Calculated properties

## TiFeSi (titanium iron silicide) (space group P-62m, hexagonal), NM calculation
r2SCAN results
density: 5.72 g/cm^3
cohesive energy per atom: 5.22 eV atom⁻¹
DOS at the Fermi level: 0.67 per eV per atom
measured: TiFeSi (ordered Fe2P-type superstructure, orthorhombic, Ima2): density 5.57 g/cm³ (directly measured density)